First-principles data

At the LDA level, monoclinic HfO2, space group P21/c, doped with indium (6.25% of cation sites) and containing 1.56% compensating oxygen vacancies (film constrained in plane to the (111) net of the polar phase, biaxially strained by 0%, own lowest-energy orientation, alloy modeled by one Hf30In2O63 SQS) (remark: not checked against measurements; the monoclinic phase is strongly distorted) shows an energy relative to the polar Pca21 film of 50.2 meV per formula unit.
According to HSE06 on r2SCAN geometries, an O atom (bonded to 1 In and 3 Zn; 2.86 Å from the defect) at an O vacancy holding one H (charge -1; as H on metal; the missing O was bonded to 1 In, 1 Ga and 1 Zn; nearest metals Ga at 1.8 Å, Zn at 1.9 Å, Zn at 2.5 Å, In at 2.7 Å and Ga at 3.6 Å) in amorphous phase of In-Ga-Zn-O with 2:1:2 cation stoichiometry (remark: such values missed their lab check; a learned potential made the glass; it may ionize in a larger cell; metals trap two of the electrons, and in HSE06 such forms are almost never as stable as charge +1) has a quadrupole coupling C_Q of ¹⁷O of -1.68 MHz.
According to HSE06 ΔSCF on r2SCAN geometries, an In atom (neighbours O at 2.11, 2.17, 2.20 and 2.26 Å; H at 1.92 Å; nearest metal In at 3.16 Å; 1.92 Å from the defect) at interstitial H (charge -1; as H on metal; nearest metals In at 1.9 Å, In at 2.0 Å, Zn at 2.5 Å, In at 3.0 Å and In at 3.6 Å) in amorphous In-Ga-Zn oxide (In:Ga:Zn = 10:1:1) (remark: not checked against measurements; a learned potential made the glass; usually not the lowest form at this charge; without the cell's charged background, about 0.2 eV higher per unit of positive charge) has a core-level In 3d binding-energy shift (relative to its element's mean in the defect-free film) of 0.27 eV.
According to G0W0@ωB97X-D3(BJ)//ωB97X-D3(BJ), gaseous MoCl4(OtBu) (name: (tert-butoxo)tetrachloromolybdenum) (remark: not checked against measurements) has a binding energy of occupied level 19 (counted from the highest, with levels of like energy grouped) of 16.7 eV, a binding energy of occupied level 20 (counted from the highest, with levels of like energy grouped) of 17.5 eV, a binding energy of occupied level 21 (counted from the highest, with levels of like energy grouped) of 20.0 eV, a binding energy of occupied level 22 (counted from the highest, with levels of like energy grouped) of 23.6 eV, a binding energy of occupied level 23 (counted from the highest, with levels of like energy grouped) of 24.2 eV and a binding energy of occupied level 24 (counted from the highest, with levels of like energy grouped) of 24.9 eV.
According to r2SCAN, a Zn atom (bonded to 4 O; 3.82 Å from the defect) at interstitial H (charge +1; as a hydroxyl; nearest metals Zn at 2.5 Å, Zn at 2.6 Å, Zn at 2.6 Å, Zn at 2.7 Å and Zn at 2.7 Å) in Ga-Zn-O in the amorphous phase (Ga:Zn at. ratio 1:5) (remark: such values missed their lab check; a learned potential made the glass; includes a lasting rearrangement of the glass) has a quadrupole coupling C_Q of ⁶⁷Zn of 23.9 MHz and a field-gradient asymmetry η of 0.21.
At the r2SCAN+rVV10 level, the reaction Br* + H* → HBr (ligand's removal by adsorbed hydrogen; following HBr → Br* + H*) on bare Ta(110) (1.23 nm² cell) shows a zero-point correction to the reaction energy (to the separated products) of -0.05 eV.
At the PBEsol ΔSCF on r2SCAN+rVV10 geometries level, a surface Ti atom (bonded to 5 N, and to O of the adsorbate; 0.1 Å above the adsorbate-free surface's top heavy atom; one of 2 alike) beside intact adsorbed SO2 on bare TiN(100) (coverage 0.86 per nm²) (remark: its lab check passed, but had no case like this; its calibration, in a metal, may not carry over) shows a core-level Ti 2p3/2 binding energy (from the Fermi level, calibrated to one measured line) of 455.25 eV.
At the r2SCAN level, off-center C_Ni paired with off-center N_Ni in nickel monosilicide in Pnma, #62 (MnP type structure, 96-site supercell, 2.80 Å apart, on lattice sites 2.65 Å apart, sharing no host neighbours, C beside 4 Si, N beside 3 Si and 1 Ni) shows a change in the relaxation volume on pairing of -1.8 Å³, a largest displacement of a host atom of 0.75 Å, a Bader charge of C of -2.64 e, a shortest C-Si distance of 1.85 Å, a displacement of C off the lattice site of 0.97 Å and a Bader charge of N of -2.19 e.